Simulation summary

According to LDA, silicon carbide (P63/mmc) has a DOS within ~0.2 eV of E_F of 0.125 states/eV per atom.

At the TPSS level, ordered Sn0.125Si0.875 (P3m1) shows a DOS within ~0.2 eV of E_F of 0.088 states/eV per atom.

According to r²SCAN, yttrium nickel borocarbide (I4/mmm) (at a pressure of 15 GPa) has a DOS within ~0.2 eV of E_F of 0.431 states/eV per atom.

At the LAK level, the vanadium niobium oxide VNbO4 (Cmmm) shows a DOS within ~0.2 eV of E_F of 0.359 states/eV per atom, a spin polarisation in the vicinity of the Fermi level of 93.48 % and a maximum local spin moment of 1.735 μB.

According to rev-vdW-DF2, Pt2ZnSn intermetallic (F-43m) (at a pressure of 12 GPa) has a DOS within ~0.2 eV of E_F of 0.489 states/eV per atom and a Fermi-surface average of v_F of 6.985 10⁵ m/s.

According to PBE, dinickel silicide (I4/mmm) has a DOS within ~0.2 eV of E_F of 0.404 states/eV per atom and a Fermi-surface average of v_F of 6.511 10⁵ m/s.

According to LDA, Ge2 In1 Sb1 Te5 (P3m1) (+1.6% [1-100] uniaxial strain) has a DOS within ~0.2 eV of E_F of 0.318 states/eV per atom.

At the PBEsol level, Ge1 Hf1 Si1 Zr1 (Pmm2) shows a DOS within ~0.2 eV of E_F of 0.406 states/eV per atom.

According to optB88-vdW, AgIn2Sn2 (Fmm2) has a DOS within ~0.2 eV of E_F of 0.473 states/eV per atom.

At the PBE+D4 level, the lithium silver boride LiAgB2 (P-6m2) (at a pressure of 6 GPa) shows a DOS within ~0.2 eV of E_F of 0.147 states/eV per atom.

At the PBE level, ordered Ta0.5Nb0.5P (P3m1) (remark: doubtful) shows a DOS within ~0.2 eV of E_F of 0.418 states/eV per atom.

At the rev-vdW-DF2 level, Al2 As1 C1 Tl1 (P4mm) (same cell size and shape as TlAl2CP) (remark: doubtful) shows a DOS within ~0.2 eV of E_F of 0.121 states/eV per atom.

According to LDA, ordered Zr0.5Ti0.5N (P4/mmm) (-1% [001] uniaxial strain) has a DOS within ~0.2 eV of E_F of 0.393 states/eV per atom and a Fermi-surface average of v_F of 7.706 10⁵ m/s.

At the PBE level, MoNbTe4 (P-6m2) shows a DOS within ~0.2 eV of E_F of 0.560 states/eV per atom.

According to LDA, SrAl4 intermetallic (I4/mmm) (under biaxial strain of -0.8% in the (100) plane) has a DOS within ~0.2 eV of E_F of 0.252 states/eV per atom, an energy difference ΔE with respect to the unstrained lattice of 0.924 meV/atom and an average in-plane stress (tensile positive) of -0.866 GPa.

According to PBE, HfZrTiN3 (P3m1) (+0.75% biaxial strain in the (0001) plane) has a DOS within ~0.2 eV of E_F of 0.348 states/eV per atom.

According to PBEsol, C1 N1 Ru1 V1 (P3m1) has a DOS within ~0.2 eV of E_F of 0.510 states/eV per atom.

At the TPSS level, D023 ZrAl3 (I4/mmm) shows a DOS within ~0.2 eV of E_F of 0.267 states/eV per atom.

According to PBE, Mn2FeNi intermetallic (P4/mmm) (under biaxial strain of +1% in the (100) plane) (remark: doubtful) has a DOS within ~0.2 eV of E_F of 1.491 states/eV per atom, a Fermi-surface average of v_F of 2.502 10⁵ m/s, an energy difference ΔE with respect to the unstrained lattice of 2.335 meV/atom and an average in-plane stress (tensile positive) of 3.677 GPa.

According to PBEsol+U, Cu2GeO4 (I-42m) (on the lattice of Cu2SiO4) has a DOS within ~0.2 eV of E_F of 0.534 states/eV per atom.

At the optB86b-vdW level, SnWS4 (Cm) shows a DOS within ~0.2 eV of E_F of 0.324 states/eV per atom.

At the PBE level, As3 Bi1 Ga4 (Pmm2) (remark: doubtful) shows a DOS within ~0.2 eV of E_F of 0.023 states/eV per atom.

According to PBE, PtPdSi2 (P21/m) has a DOS within ~0.2 eV of E_F of 0.237 states/eV per atom.

At the LDA level, Li2TiTa intermetallic (Pmm2) (same cell size and shape as Li2ScTa) shows a DOS within ~0.2 eV of E_F of 0.737 states/eV per atom and a Fermi-surface average of v_F of 3.435 10⁵ m/s.

At the r²SCAN level, the barium strontium iridium oxide BaSrIrO4 (I4mm) (under biaxial strain of +2.4% in the (001) plane) shows a DOS within ~0.2 eV of E_F of 0.584 states/eV per atom, an energy difference ΔE with respect to the unstrained lattice of 15.26 meV/atom and an average in-plane stress (tensile positive) of 6.683 GPa.

According to WC, Mo1 S3 Se1 V1 (P3m1) (under biaxial strain of -2.4% in the (0001) plane) has a DOS within ~0.2 eV of E_F of 0.500 states/eV per atom, a spin polarisation in the vicinity of the Fermi level of -9.40 % and a maximum local spin moment of 0.170 μB.

According to PBE, Ni2Cu5 intermetallic (C2/m) has a DOS within ~0.2 eV of E_F of 0.589 states/eV per atom.

At the LDA level, δ-tungsten mononitride (remark: doubtful: the k-mesh, or the interpolation on it, may be too coarse) shows a DOS within ~0.2 eV of E_F of 0.497 states/eV per atom.

At the PBE level, zinc germanium arsenide (R3m) shows a DOS within ~0.2 eV of E_F of 0.173 states/eV per atom, a Fermi-surface average of v_F of 4.412 10⁵ m/s, a Voigt–Reuss–Hill shear modulus of 27.43 GPa, a Young's modulus (Voigt–Reuss–Hill average) of 70.85 GPa, an energy difference ΔE with respect to the I-42d phase of 57.42 meV/atom and a Poisson's ratio (Voigt–Reuss–Hill average) of 0.291.

At the PBEsol level, the cadmium tin oxide CdSnO2 (P4/nmm) shows a DOS within ~0.2 eV of E_F of 0.192 states/eV per atom.

According to r²SCAN, Ni4TiZrSi4 (Cmmm) has a DOS within ~0.2 eV of E_F of 0.632 states/eV per atom.

According to r²SCAN, L12 PtNi3 (Pm-3m) has a DOS within ~0.2 eV of E_F of 1.219 states/eV per atom, a spin polarisation in the vicinity of the Fermi level of -79.44 % and a maximum local spin moment of 0.874 μB.